1. methyl-terminated amorphous SiO2 with residual OH (2.8 Si-CH3 and 1.4 OH per nm²), a model of SiOCH, reaction RuCpEt(CO)2 → Ru(C5H5)Et(CO)* + CO (RuCpEt(CO)2 = dicarbonyl(cyclopentadienyl)(ethyl)ruthenium) at a full inhibitor layer of (dimethylamino)trimethylsilane (bound by SiMe3(NMe2) + H* → SiC3H9* + C2H7N; 0.7 per nm²), surface cell area 1.45 nm²: r2SCAN+rVV10 (remark: not checked against measurements; an unconfirmed saddle; one patch of a glass that a learned potential made; the slab may have a lower form) transition-state energy (relative to the separated reactants) 1.78 eV, activation barrier (from the adsorbed state) 2.41 eV, shift of the transition-state energy by the inhibitor (inhibited less uninhibited surface, each at its best site) 0.42 eV
2. a-SiC:H (42 at.% H, Si40C44H60), reaction Si-C + HF → Si-F + H-C of one molecule with one Si-C bond, lowest located in a site search for this bond type: r2SCAN on r2SCAN+rVV10 geometries (remark: barely checked against measurements; the glass is a bond-switching model; probably about 0.2 eV too low, to judge by coupled cluster on molecules) transition-state energy (relative to the free gas and the empty glass) 0.66 eV
3. glassy Al2O3, reaction Al-O + H2 → Al-H + H-O of one molecule with one Al-O bond, lowest located in a site search for this bond type: PBE0-D3(BJ) on r2SCAN+rVV10 geometries (remark: barely checked against measurements; a learned potential made the glass; probably about 0.2 eV too low, to judge by coupled cluster on molecules; the search is unsure in glasses with a metal; includes a lasting rearrangement of the glass) transition-state energy (relative to the free gas and the empty glass) 0.46 eV
4. a-HfO2 (6.7 OH/nm²), reaction [C4H10O3P]H* + MoCl5 → [C4H10O3P]MoCl4* + HCl at a full inhibitor layer of butylphosphonic acid (bound by BuPO3H2 + OH* → PC4H10O3* + H2O; 3.3 per nm²), surface cell area 1.19 nm²: r2SCAN+rVV10 (remark: not checked against measurements; an unconfirmed saddle; one patch of a glass that a learned potential made) transition-state energy (relative to the separated reactants) 0.28 eV, activation barrier (from the adsorbed state) 0.86 eV
5. amorphous Hf2Si2O5N2, reaction Si-N + NH3 → Si-NH2 + H-N of one molecule with one Si-N bond, at one 1.7 Å bond picked as typical, with the attacked Si bonded to 2 O and 2 N, and the leaving N to 3 Si at angles of 122° and 123° to the bond: rev-vdW-DF2 on r2SCAN+rVV10 geometries (remark: barely checked against measurements; a learned potential made the glass; probably about 0.2 eV too low, to judge by coupled cluster on molecules; the search is unsure in glasses with a metal; the attacked bond doesn't fully break; a higher saddle may lie on the way) transition-state energy (relative to the free gas and the empty glass) 2.06 eV
6. clean Ru(0001), reaction [C2H3O2]* + RuCpEt(CO)2 → [C2H3O2]Ru(C5H5)Et(CO)* + CO (RuCpEt(CO)2 = dicarbonyl(cyclopentadienyl)(ethyl)ruthenium) at a full inhibitor layer of acetic acid (bound by AcOH → C2H3O2* + ½ H2; 7.6 per nm²), less one molecule per cell,, surface cell area 1.57 nm²: rev-vdW-DF2//r2SCAN+rVV10 (remark: not checked against measurements; from a constrained structure, not a true saddle) transition-state energy (relative to the separated reactants) 2.54 eV, activation barrier (from the adsorbed state) 2.97 eV
7. a-Si3N4 with an areal density of 4.3 per nm² for NH2 and 4.3 per nm² for NH, reaction N-H* + MoCl5 → N-MoCl4* + HCl at a full inhibitor layer of 2,2,6,6-tetramethyl-3,5-heptanedione (enol) (bound by Hthd + NH2* → C11H19O2* + NH3; 1.7 per nm²), surface cell area 1.16 nm²: HSE06-D3(BJ)//r2SCAN+rVV10 (remark: not checked against measurements; a higher saddle may lie on the way; from a constrained structure, not a true saddle; its edge-sharing tetrahedra may be unusually reactive; one patch of a glass that a learned potential made; the slab has a lower form) transition-state energy (relative to the separated reactants) 0.89 eV, shift of the transition-state energy by the inhibitor (inhibited less uninhibited surface, each at its best site) 2.16 eV
8. hydroxylated monoclinic ZrO2 (-111) surface with a bridging OH density of 4.5 nm⁻², reaction O-[C6H11]* + Ru(EtCp)2 → O-Ru(EtCp)* + [C6H11]EtCp (Ru(EtCp)2 = bis(ethylcyclopentadienyl)ruthenium) at a full inhibitor layer of 3-hexyne (bound by hexyne + H* → C6H11*; 3.0 per nm²), less one molecule per cell,, surface cell area 1.33 nm²: HSE06-D3(BJ)//r2SCAN+rVV10 (remark: not checked against measurements; from a constrained structure, not a true saddle; the reference layer relaxed to a lower form) transition-state energy (relative to the separated reactants) 2.95 eV, activation barrier (from the adsorbed state) 3.75 eV